Computed values

r²SCAN predicts that tetragonal F₅Rb₂Zn (space group P4/mmm) has an E above hull of 0.0 meV per atom, an E_coh of 3.47 eV atom⁻¹ and a density ρ of 3.75 g/cm³.